Simulation summary

* FrRb$_3$Se$_2$ [P-4m2]: GGA-PBEsol highest Γ-point phonon frequency of the simulation cell 106.5 1/cm
* AlIn$_3$S$_6$ [Cm]: r²SCAN highest Γ-point phonon frequency of the simulation cell 491.7 1/cm, In$_2$S$_3$–Al$_2$S$_3$ mixing energy (I41md endmembers as reference) -2.450 meV atom⁻¹
* NbLuS3O [C2, No. 5]: GGA-PBEsol highest Γ-point phonon frequency of the simulation cell 616.2 1/cm
* 3R-InCuO$_2$: r²SCAN highest Γ-point phonon frequency of the simulation cell 676.9 1/cm
* Ca$_2$RuH$_6$ [Fm-3m]: r²SCAN+D3(BJ) highest Γ-point phonon frequency of the simulation cell 1868 1/cm
* Cu4SeO [P-43m]: MACE-MPA-0+D3(BJ) (machine-learned potential) highest Γ-point phonon frequency of the simulation cell 547.8 1/cm
* MnZn3Te4 [P-42m], +1.6% biaxial strain in the (110) plane: HSE06 highest Γ-point phonon frequency of the simulation cell 205.4 1/cm, maximum atom-resolved spin moment 4.620 Bohr magnetons, E(ε) − E(0) 3.960 meV atom⁻¹, direction-averaged in-plane stress σ$_{ip}$ (positive for tension) 1.311 GPa
* RuGa$_3$ [P4$_2$/mnm]: GGA-PBEsol highest Γ-point phonon frequency of the simulation cell 316.2 1/cm
* Bi$_2$As$_3$P$_3$S$_{12}$ [Pm]: r²SCAN+D3(BJ) highest Γ-point phonon frequency of the simulation cell 497.2 1/cm
* Cd$_2$SiO$_4$ [Pbam]: r²SCAN highest Γ-point phonon frequency of the simulation cell 788.2 1/cm
* Mg$_3$CdSe$_4$ [P-43m]: r²SCAN highest Γ-point phonon frequency of the simulation cell 303.0 1/cm, MgSe–CdSe mixing energy (F-43m endmembers as reference) 0.784 meV atom⁻¹
* YRh2GaBC [Fmm2]: PET-MAD-S 1.6 (machine-learned potential) highest Γ-point phonon frequency of the simulation cell 1097 1/cm